First-principles data

Sc3In3Ga2N8 (No. 12), neutral In vacancy (site 1 of 2), 48-atom cell, from the pure elements; GGA-PBEsol (remark: doubtful); defect formation energy 4.24 eV
Rh5Ni (110) surface (No. 123), 7.5 Å film; BEEF-vdW (remark: doubtful: it includes the strain energy of another functional's geometry); surface energy 2.35 J/m2
AgCl (100) surface (No. 136), 3.5 Å film; HSE (remark: doubtful: it includes the strain energy of another functional's geometry); surface energy 0.06 J/m2
SrCaSSe (No. 160), neutral Ca vacancy, 28-atom cell; GGA-PBEsol (remark: doubtful: the moment doesn't fit the electron count, so bands are partly filled on this k-mesh); net spin moment of the cell 1.289 μB; largest spin moment on one atom 0.193 μB